Calculated properties

[DFT-PBEsol] orthorhombic Nb5Ir in Cmmm: phonon contribution to the resistivity at T = 300 K along the best-conducting axis, including spin-orbit effects = 8.19 micro-ohm cm, resistivity anisotropy ρ_max/ρ_min with SOC = 1.97, ρph(77 K) from Ziman's formula (SOC included) = 1.33 micro-ohm cm, relative temperature coefficient of the electron-phonon resistivity, d(ln ρ)/dT, at 300 K with spin-orbit coupling (SOC) = 0.374 % per K, τ_Drude (300 K, SOC) = 15.0 fs, plasma frequency (PBEsol+SOC) = 5.55 eV
[at 0 K, r2SCAN+rVV10] tetragonal CuInSiTe4 in I-4: largest clamped electro-optic coefficient = 6.28 pm/V, largest product of refractive index cubed and clamped Pockels coefficient = 191.6 pm/V, n³r^S/ε in the optimum orientation (ε ∥ applied field) = 16.26 pm/V